Crystal, Space group, System, Method, Theoretical electronic band gap [eV]
NbWS4, -, "atomically thin sheet, biaxial strain ε∥ = +4%", PBE, 0.00
LiYZn4Ge4, P4mm, -, PBEsol, 0.00